C in an interstitial site at the commensurate RuAl(110)/low-quartz SiO$_{2}$(0001) interface with O termination on the SiO$_{2}$ side, 1 solute per 1.26 nm², 10:6 surface unit cell match, twist angle 0°, SiO$_{2}$ strain 1.1% and -1% | r²SCAN (remark: not checked against measurements; an idealized interface, with no sites tried inside the SiO2; the partner has distorted; may not be fully relaxed; the host has moments that may be an artifact; the interface was relaxed in a higher electronic state; the conductor would break within itself first; the fracture surfaces are metastable; the bare oxygen-rich face may have a lower form) | free-surface segregation energy from an interstitial site in bulk RuAl (negative if bound), solute on the RuAl fracture surface -0.97 eV